According to PBEsol+DMFT at 600 K with a fixed double counting, Cr2 Ge1 Sn1 Ti1 Zr1 (space group No. 26) (double counting: fixed, bands: pbesol, kelvin: 600) has a magnetic-ion PDOS normalized to the total DOS at the poorer DMFT gap edge (0 when the gap is absent or determined by a wide band) of 0.00 %.
According to r²SCAN+rVV10, Nb1 Ni3 P3 (space group No. 59) (no spin) has a formation enthalpy of -0.6 eV per atom.
According to r²SCAN+rVV10, the (110) facet of Cd2 Sc1 Sn1 (space group No. 123) has a surface energy σ of 1.1 J/m^2.
According to r²SCAN+rVV10, Ga1 Sb1 Se5 Sn1 (space group No. 186) has a calculated E_gap of 0.0 eV.
At the r²SCAN+U+rVV10 level, As2 Cu2 O7 (space group No. 43) shows a maximum local magnetic moment of 0.74 μ_B, a saturation magnetization of 0.00 T and an energy of the lowest non-ferromagnetic order relative to the ferromagnetic state of -5 meV per magnetic atom.
According to r²SCAN+U+rVV10, Cl9 Mn2 N1 Sr4 (space group No. 121) has a theoretical density of 3.23 g/cm³ and an energy above the convex hull of competing phases of 47 meV atom⁻¹.
At the r2SCAN level, Ba1 Na2 O2 (space group No. 122) shows a theoretical density of 3.66 g/cm³, an energy above the convex hull of competing phases of 207 meV atom⁻¹ and a cohesive energy Ec of 3.69 eV per atom.
At the r2SCAN level, Fe1 Si3 (space group No. 47) shows a net spin moment of 0.0 Bohr magnetons per atom.